Calculated properties

Within r2SCAN meta-GGA, Mn on C's site in C (Fd-3m) (charge -1) (remark: such values missed their lab check; one k-point can split like atoms by about 0.3 eV) is found to have an initial-state C 1s core-level binding-energy shift relative to the perfect crystal, averaged over 4 atoms 1.7 Å from the defect center of -2.69 eV and an initial-state C 1s core-level binding-energy shift relative to the perfect crystal, averaged over 12 atoms 2.6 Å from the defect center of -0.93 eV.